Computed values

Calculations on a 2D sheet of AsSbSe2Te with vdW-DF-cx (remark: doubtful) yield an ionization energy of 5.54 eV.